DFT results

SiH3SiH2 adsorbed on a silicon-terminated TaSi2(10-12) slab precovered with 6.5 iodine atoms per nm², surface cell area 1.53 nm²
functional: rev-vdW-DF2
remark: the surface itself rearranges; an adsorbed state may be short-lived; the search may have missed a lower arrangement of the layer
shortest bond between an Si atom of the adsorbate and an Si atom of the surface: 2.38 Å
maximum Si-H bond length within the adsorbate: 1.50 Å
Si–Si bond length in the adsorbate: 2.36 Å